Computed values

According to DFT-r2SCAN, Pb4Te3Se in Pmmm has a crystal density of 7.979 g cm⁻³, an average nearest-neighbor distance of 3.192 Å, an a of 4.557 Å, a lattice constant b of 6.461 Å, a cell length c of 9.122 Å and an average bond length from Te to its 6 closest atoms of 3.246 Å.

According to DFT-r2SCAN, a neutral silver vacancy (V_{Ag}) in AgCd in Pm-3m (32-atom simulation cell) has an average outward displacement of the defect's nearest neighbors of -0.112 Å and a maximum atomic displacement in the host lattice of 0.112 Å.

According to LAK, a neutral Si vacancy (next to 4 Si) in Si4Ge3Sn in P3m1 (32-atom cell, from the pure elements) (remark: doubtful: it includes the strain energy of another functional's geometry) has a defect formation enthalpy ΔH_f of 2.81 eV.

According to DFT-PBE, Zn substituting for Pt in ZrPtSi in Pnma (1 in 8) has a calculated energy gap between occupied and unoccupied states of 0.000 eV.